First-principles data

HfO2 in Pca21, Mg on Hf's site next to a vacancy of O, charge +1, spin 1/2, on the O site with 3 Hf at a mean 2.10 Å, about C1 symmetry, nucleus: Hf with 7 O at 2.09 to 2.21 Å, 2.14 Å from the atom with the most spin
functional: HSE06
remark: this charge is never the stable one; the electron may be partly the host's own; the isotropic part lacks core polarization
isotropic hyperfine coupling constant of ¹⁷⁷Hf: -20.9 MHz
axial part (A∥ − A_iso)/2 of the ¹⁷⁷Hf hyperfine tensor: -0.82 MHz